Simulation summary

Within r²SCAN+rVV10, the reaction O-H* + Mo(C6H6)2 → O-Mo(C6H6)(C6H6·H)* on TiN(111), with a full layer of O in the places of the next N, and H on one O in three (0.93 nm² cell) (remark: this method missed its lab check on barriers; a lower path may exist; the path was followed in a higher electronic state) is found to have an energy barrier with respect to the adsorbed state of 1.96 eV.
Within transition-state theory on r²SCAN+rVV10, the reaction Ru(tmm)(CO)3 → Ru(tmm)(CO)2* + CO* (Ru(tmm)(CO)3 = tricarbonyl(trimethylenemethane)ruthenium) at a full inhibitor layer of butanethiol (bound by BuSH → C4H9S* + ½ H2; 6.1 per nm²) on bare (110) face of tungsten (lateral cell area 1.48 nm², under 10 Pa of gas) (remark: not checked against measurements; from a constrained structure, not a true saddle; the inhibitors move aside, over an unknown barrier; the top may be a constrained point on the way into the layer; with estimated vibrations) is found to have a log10 of the frequency factor for reaction of the adsorbed molecule in s⁻¹ at 250 °C of 10.3 and a base-10 logarithm of the unimolecular rate constant from the adsorbed state in s⁻¹ at 250 °C of -44.7.
MoO2Cl2 adsorbed on a full inhibitor layer of (dimethylamino)dimethyl(3,3,3-trifluoropropyl)silane (bound by SiMe2(C2H4CF3)(NMe2) + H* → SiC5H10F3* + C2H7N; 1.8 per nm²), less one molecule per cell, on amorphous Al2O3 with 7.2 OH per nm² (1.11 nm² cell) was studied in r²SCAN+rVV10 (remark: not checked against measurements; one patch of a glass that a learned potential made; the slab has a lower form), where its adsorption energy for molecular (undissociated) adsorption, negative if favorable equals -1.52 eV.
The reaction Mo(PhEt)(PhEt·H)* + H2 → MoH(PhEt)* + PhEt·H2 on amorphous SiO2 carrying chemisorbed O-Mo(PhEt)(PhEt·H)* (from Mo(PhEt)2 + O-H*, H added to one PhEt), 4.1 OH per nm² (lateral cell area 1.45 nm², under 10 Pa of gas) was studied in transition-state theory on HSE06-D3(BJ)//r²SCAN+rVV10 (remark: not checked against measurements; a lower path may exist; one patch of a glass that a learned potential made; the precursor's own reaction is doubtful; the slab has a lower form), where its log10(net TOF / s⁻¹) at 150 °C, without competing reactions equals -10.9.
Within transition-state theory on optB88-vdW//r²SCAN+rVV10, the reaction O-H* + HfCl4 → O-HfCl3* + HCl at a full inhibitor layer of 1,2-ethanedithiol (bound by ethanedithiol + OH* → C2H5S2* + H2O; 3.3 per nm²) on amorphous HfO2 surface with an OH density of 6.7 nm⁻² (lateral cell area 1.19 nm², under 10 Pa of gas) (remark: not checked against measurements; an unconfirmed saddle; one patch of a glass that a learned potential made; with estimated vibrations) is found to have a base-10 logarithm of the unimolecular rate constant from the adsorbed state in s⁻¹ at 250 °C of 1.6.
MoO2Cl2 adsorbed on a full inhibitor layer of butanethiol (bound by BuSH + OH* → C4H9S* + H2O; 3.0 per nm²) on hydroxylated m-ZrO2(-111) with 4.5 × 10¹⁴ bridging OH/cm² (A = 1.33 nm² per cell) was studied in r²SCAN+rVV10 (remark: not checked against measurements), where its adsorption energy for molecular (undissociated) adsorption, negative if favorable equals -2.13 eV.
Tricarbonyl(trimethylenemethane)ruthenium adsorbed on bare (100) face of copper (A = 1.01 nm² per cell) was studied in transition-state theory on r²SCAN+rVV10 (remark: the adsorbed molecule has a nearly broken bond), where its Arrhenius Ea for molecular desorption at 250 °C equals 2.08 eV, its log10 of the desorption prefactor of the molecularly adsorbed species in s⁻¹ at 250 °C equals 17.4, its common logarithm of k_des in s⁻¹ for the molecularly adsorbed species leaving intact at 150 °C equals -7.3, its common logarithm of k_des in s⁻¹ for the molecularly adsorbed species leaving intact at 250 °C equals -2.6, its common logarithm of k_des in s⁻¹ for the molecularly adsorbed species leaving intact at 350 °C equals 0.6 and its common logarithm of k_des in s⁻¹ for the molecularly adsorbed species leaving intact at 450 °C equals 2.9.
The reaction O-H* + Ru(tmm)(CO)3 → O-Ru(CO)3(tmm·H)* (Ru(tmm)(CO)3 = tricarbonyl(trimethylenemethane)ruthenium) at a full inhibitor layer of (dimethylamino)trimethylsilane (bound by SiMe3(NMe2) + H* → SiC3H9* + C2H7N; 3.3 per nm²), less one molecule per cell, on Si0.5Ge0.5(100) with OH on each dimer's Si and H on its Ge, on alternate sides of the row (lateral cell area 1.22 nm², under 10 Pa of gas) was studied in transition-state theory on optB88-vdW//r²SCAN+rVV10 (remark: not checked against measurements; one random arrangement of the alloy; with estimated vibrations), where its Arrhenius parameter Ea for the rate constant from the adsorbed state at 250 °C equals 1.34 eV, its base-10 logarithm of the unimolecular rate constant from the adsorbed state in s⁻¹ at 250 °C equals -0.9, its log10 of the backward rate constant (s⁻¹) at 250 °C equals 4.4 and its log10 of the site-normalized forward reaction rate in s⁻¹ at 250 °C, treating the reaction as irreversible equals -8.2.
The reaction O-[C6H11]* + Hf(NMe2)4 → O-Hf(NMe2)3* + [C6H11]NMe2* (Hf(NMe2)4 = tetrakis(dimethylamido)hafnium) at a full inhibitor layer of 3-hexyne (bound by hexyne + H* → C6H11*; 2.8 per nm²), less one molecule per cell, on wurtzite CoO(0001) with 5.7 bridging OH per nm² (a model of native cobalt oxide) (A = 1.40 nm² per cell) was studied in rev-vdW-DF2//r²SCAN+rVV10 (remark: not checked against measurements; this method nearly closes the oxide's gap), where its energy of the adsorbed products relative to the separated reactants equals -0.42 eV.
Within r²SCAN+rVV10, the reaction MoO2Cl2 → MoO2Cl* + Cl* at a full inhibitor layer of benzenethiol (bound by PhSH → C6H5S* + ½ H2; 2.0 per nm²) on bare (110) face of molybdenum (A = 1.54 nm² per cell) (remark: the inhibitors move aside, over an unknown barrier) is found to have a transition-state Bader charge of the reacting Cl atom of -0.64 e.
The reaction Hf(NMe2)4 → Hf(NMe2)3* + NMe2* (Hf(NMe2)4 = tetrakis(dimethylamido)hafnium) at a full inhibitor layer of acetic acid (bound by AcOH → C2H3O2* + ½ H2; 7.2 per nm²) on bare (111) face of platinum (A = 1.67 nm² per cell) was studied in optB88-vdW//r²SCAN+rVV10 (remark: not checked against measurements; a surface atom is drawn up, over an unknown barrier; from a constrained structure, not a true saddle; the inhibitors move aside, over an unknown barrier), where its ETS − E(separated reactants) equals 1.53 eV, its energy barrier with respect to the adsorbed state equals 2.26 eV and its change in transition-state energy due to the inhibitor (inhibited − uninhibited, most favorable site on each) equals 4.20 eV.
The reaction O-H* + Hf(MeCp)2Me(OMe) → O-Hf(MeCp)2(OMe)* + CH4 (Hf(MeCp)2Me(OMe) = methoxo(methyl)bis(methylcyclopentadienyl)hafnium) on amorphous InGaZnO4 with 6.9 OH per nm² (1.16 nm² cell, gas at 10 Pa) was studied in transition-state theory on rev-vdW-DF2//r²SCAN+rVV10 (remark: this method missed its lab check on sticking probabilities; one patch of a glass that a learned potential made; the slab has a lower form), where its base-10 logarithm of the unimolecular rate constant from the adsorbed state in s⁻¹ at 250 °C equals 8.3.
Within r²SCAN+rVV10, the reaction O-[C4H12NSi]* + Ru(EtCp)2 → O-Ru(EtCp)* + [C4H12NSi]EtCp (Ru(EtCp)2 = bis(ethylcyclopentadienyl)ruthenium) at a full inhibitor layer of bis(dimethylamino)dimethylsilane (bound by SiMe2(NMe2)2 + H* → SiC4H12N* + C2H7N; 2.0 per nm²), less one molecule per cell, on native oxide of molybdenum, modeled as amorphous MoO3 with 4.1 OH per nm² (A = 1.46 nm² per cell) (remark: not checked against measurements; from a constrained structure, not a true saddle; its electronic state is in doubt; one patch of a glass that a learned potential made) is found to have an ETS − E(separated reactants) of 2.44 eV.
The reaction Ru(dmbd)(CO)3 → Ru(dmbd)(CO)2* + CO (Ru(dmbd)(CO)3 = tricarbonyl(2,3-dimethylbutadiene)ruthenium) on OH/4H-SiC(0001) (one OH on every first-layer Si) (lateral cell area 0.98 nm², under 10 Pa of gas) was studied in transition-state theory on ωB97M-V//r²SCAN+rVV10 (remark: r2SCAN+rVV10 missed its lab check on sticking probabilities; from a constrained structure, not a true saddle; on the hexagonally stacked one of this polytype's two terraces; with estimated vibrations), where its Arrhenius parameter Ea for the rate constant from the adsorbed state at 250 °C equals 1.98 eV, its base-10 logarithm of the unimolecular rate constant from the adsorbed state in s⁻¹ at 250 °C equals -8.0 and its log10 of the reaction probability at 250 °C equals -20.8.
The reaction Mo(CO)3(cht·H)* + H2 → Mo(CO)2(cht·H)(H2)* + CO on O-Mo(CO)3(cht·H)*-decorated amorphous TiO2 (4.1 OH per nm²), made by O-H* + Mo(cht)(CO)3 → O-Mo(CO)3(cht·H)* (A = 1.46 nm² per cell) was studied in r²SCAN+rVV10 (remark: not checked against measurements; one patch of a glass that a learned potential made), where its energy of the adsorbed products relative to the separated reactants equals 0.61 eV, its ΔE_rxn (separated reactants → separated products) equals 1.02 eV and its energy of desorption of the volatile product equals 0.41 eV.
Within transition-state theory on optB88-vdW//r²SCAN+rVV10, the reaction Hf(NMe2)4 → C8H23HfN4* + H* (by C-H scission; Hf(NMe2)4 = tetrakis(dimethylamido)hafnium) at a full inhibitor layer of aniline (bound by aniline → C6H6N* + ½ H2; 3.4 per nm²), less one molecule per cell, on bare WC(0001), ending in W (0.88 nm² cell, gas at 10 Pa) (remark: not checked against measurements; crowded by its periodic images; the layer has a lower form; with estimated vibrations) is found to have an Arrhenius parameter Ea for the rate constant from the adsorbed state at 250 °C of 0.32 eV and a base-10 logarithm of the unimolecular rate constant from the adsorbed state in s⁻¹ at 250 °C of 5.2.